First-principles data

When Ru_Ta (site 1 of 3) in Se2Ta [P-6m2] (1/16 substitution) is calculated with MACE-MPA-0 (machine-learned potential) (remark: doubtful: it includes the strain energy of another functional's geometry), the substitution energy E_sub is 1.54 eV.

We ran B1WC on Al_Mg (q = 0) in Al2MgSe4 [P-42m] (supercell size: 28 atoms) (remark: doubtful) and found that its total magnetic moment per cell is 0.250 μB and its largest on-site spin moment is 0.005 μB.

We ran r2SCAN+D3(BJ) on As_S (site 4 of 4) in S8TaW3 [Imm2] (1/16 substitution) and found that its lattice constant a is 3.211 Å, its b lattice parameter is 24.71 Å, its c lattice constant is 5.567 Å, its mean dopant-site bond length (CN = 3) is 2.556 Å and its change in cell volume per atom is 0.738 %.

When Cs2O4Rb2Rh [Cm] is calculated with DFT-PBEsol (remark: doubtful), the me* is 5.68 m_e.

When F6Li2Sn [P321] is calculated with SevenNet-l3i5+D3(BJ) (machine-learned potential), the mean atomic volume is 11.6 Å³ per atom.

When V_As (q = 0) (site 2 of 5) in Al6As5Sb [P3m1] (48-atom host supercell, chemical potentials taken from the elemental phases) is calculated with revTPSS (remark: doubtful: it includes the strain energy of another functional's geometry), the defect formation enthalpy ΔHf is 3.82 eV.

When AgAu2InSb2 [P-4m2] is calculated with DFT-r2SCAN, the average DOS within approximately ±0.4 eV of the Fermi level is 0.344 states/eV per atom.

We ran DFT-r2SCAN on H_i (q = 0) in B2GaV5 [I4/mcm] (supercell size: 32 atoms) and found that its maximum host-atom displacement Δr_max is 0.028 Å.

When Cu2O5Y2(0 1 0) [C2/m] (7.8-Å-thick slab) is calculated with r2SCAN+rVV10+SOC, the VBM depth below vacuum is 4.38 eV.

We ran BEEF-vdW on Pt_Al in Al2O4Zn spinel [Fd-3m] (1/8 substitution) and found that its total magnetic moment per cell is 0.999 μB and its largest on-site spin moment is 0.579 μB.

When V_Ir (q = 0) in CaIrLaSr2 [P4/mmm] (30-atom host supercell, chemical potentials taken from the elemental phases) is calculated with PET-MAD-S 1.6 (machine-learned potential), the defect formation enthalpy ΔHf is 1.21 eV.

When Ga_Sb (q = 0) (site 6 of 7) in AlGa3In3Sb7 [Cm] (42-atom host supercell, chemical potentials taken from the elemental phases) is calculated with DFT-HSE06 (remark: doubtful), the defect formation enthalpy ΔHf is 1.57 eV.

When the (101) surface of SrMg3La2 [P4/mmm] (15.1 Å film) is calculated with DFT-r2SCAN, the vacuum work function is 2.89 eV.

When V_S (q = 0) in ordered ScSe0.25S0.75 [Pm-3m] (supercell size: 32 atoms) is calculated with DFT-r2SCAN, the average DOS within approximately ±0.4 eV of the Fermi level is 0.562 states/eV per atom.

When AuCa2Ga(0 1 0) [Amm2] (6.1-Å-thick slab) is calculated with HISS, the theoretical energy band gap is 0.00 eV.

We ran rev-vdW-DF2 on AlNb2Ta [P4/mmm] (remark: doubtful) and found that its Fermi velocity averaged over the Fermi surface is 3.496 10⁵ m/s.

We ran DFT-r2SCAN on Rh_Ni in BNi2 [I4/mcm] (1/16 substitution) and found that its substitution energy E_sub is 0.32 eV.

We ran DFT-HSE06 on Na substituting for Cu in 2H-CuAlO2 [P63/mmc] (12.5% Na) and found that its lattice constant a is 2.863 Å, its c lattice constant is 11.38 Å, its mean dopant-site bond length (CN = 2) is 2.020 Å and its change in cell volume per atom is 1.348 %.

When 2H-AsGa is calculated with DFT-PBEsol, the C44 is 34.58 GPa, the ν (Hill average) is 0.244, the polycrystalline P-wave velocity is 4.874 km s⁻¹, the polycrystalline shear wave velocity is 2.835 km s⁻¹ and the θD from the mean sound velocity is 330.8 K. As measured, AsGa (F-43m) has a Poisson's ratio of 0.24, a longitudinal speed of sound of 5.2 km/s (293 K) and a transverse speed of sound of 3.35 km/s (single crystal, 300 K, piezoelectrically active shear mode). As measured, AsGa (zincblende, F-43m) has a Debye temperature of 340 K.

When Ca2N2Rh(0 0 1) [I4/mmm] (12.2-Å-thick slab) is calculated with HSEsol, the vacuum work function is 2.54 eV.

When AgBaMg2Si(1 0 0) [I4mm] (9.1-Å-thick slab) is calculated with HSEsol, the theoretical energy band gap is 0.00 eV.

We ran HSEsol on the (010) surface of Mg2Zn3SSe4 [Cm] (8.1 Å film) (remark: doubtful: it includes the strain energy of another functional's geometry) and found that its surface energy σ is 0.48 J m⁻².

When V_Cl (q = 0) in Cl6CsInZn [P312] (27-atom host supercell, chemical potentials taken from the elemental phases) is calculated with DFT-HSE06 (remark: doubtful: it includes the strain energy of another functional's geometry), the defect formation enthalpy ΔHf is 2.67 eV.

When V_Se (q = 0) (site 2 of 3) in As2Se3 [C2/m] (As-rich limit, 30-atom supercell) is calculated with PBEsol+D3(BJ) (remark: doubtful: it includes the strain energy of another functional's geometry), the defect formation enthalpy ΔHf is 1.58 eV.